Computed values

Formula & Space group & Theory & Bulk modulus K [GPa] \\
\hline
Bi2Sn3Te6 & R-3m & r2SCAN+U & 26 \\